bixbyite In2O3 (Ia-3), Al on In's site next to Ga on In's site, charge +1, spin 1/2, on the In site with 6 O at a mean 2.18 Å and the In site with 6 O at a mean 2.19 Å, about C1 symmetry, nucleus: In with 6 O at 2.12 to 2.35 Å, 2.35 Å from the atom with the most spin; hybrid DFT (HSE06); quadrupole coupling eQVzz/h of ¹¹⁵In: 187 MHz; field-gradient asymmetry η: 0.63; net spin on the atom (in its Voronoi cell): -0.005 electrons; net s spin on the atom (in its PAW sphere): -0.002 electrons; net p spin on the atom (in its PAW sphere): -0.004 electrons; net d spin on the atom (in its PAW sphere): -0.001 electrons
GaN, cadmium replacing gallium complexed with indium replacing gallium, charge 0, spin 1/2, about Cs symmetry, nucleus: In with 4 N at 2.10 to 2.11 Å, part of the defect, 5.15 Å from the atom with the most spin; DD-PBE0 on HSE06 geometries; quadrupole coupling eQVzz/h of ¹¹⁵In: 49.2 MHz; net spin on the atom (in its Voronoi cell): 0.002 electrons
InGaZnO4 (P2/m), manganese replacing gallium, Ga and Zn ordered in rows, charge -1, spin 5/2, about Cs symmetry, nucleus: In with 6 O at 2.17 to 2.23 Å, 3.66 Å from the atom with the most spin; PBEsol on HSE06 geometries; quadrupole coupling eQVzz/h of ¹¹⁵In: 181 MHz; net spin on the atom (in its Voronoi cell): 0.004 electrons